{"compound": "AlCl3", "space_group": "P21/c", "system": "at 8 GPa", "measured": "AlCl3 (hexagonal) at ambient pressure: refractive index = 1.56 (at 589 nm)", "method": "G0W0+BSE", "Eb^exc of the direct-exciton ground state [eV]": 0.626, "n_BSE(589 nm)": 1.963}
{"compound": "CaMgY2O8", "space_group": "Cm", "method": "PBEsol", "V/N [Å³/atom]": 13}
{"compound": "Mg₃STe₂", "space_group": "P3m1", "method": "GAM", "elastic-constant Debye temperature TD [K]": 228.9}
{"compound": "TaZrYO₆", "space_group": "P3̄1c", "method": "HSE06", "theoretical band gap [eV]": 5.7}
{"compound": "WV₂S₄Te₂", "space_group": "P3m1", "method": "rev-vdW-DF2", "ΔHf [eV/atom]": -0.6}
{"compound": "Al₄Ga₂P₃As₃", "space_group": "P3m1", "method": "PBEsol", "elastic stiffness coefficient c33 [GPa]": 164.4, "elastic stiffness coefficient c44 [GPa]": 34.24, "Voigt-Reuss-Hill Poisson ratio ν_VRH": 0.269, "HV (empirical estimate) [GPa]": 6.438, "longitudinal sound velocity vl (polycrystalline) [km s⁻¹]": 6.096, "S-wave velocity of the polycrystalline material [km s⁻¹]": 3.429}
{"compound": "In₃BP₄", "space_group": "R3m", "method": "PET-MAD-S 1.6 (machine-learned potential)", "lowest optical-branch frequency at the BZ center (negative for an imaginary mode) [cm-1]": 43.98}
{"compound": "SnGeS3", "system": "sheet, +2% biaxial strain in its plane", "method": "PET-OMat-S (machine-learned potential)", "strain-induced change in total energy [meV atom⁻¹]": 2.670, "mean in-plane 2D stress (positive = tensile) [N/m]": 0.555}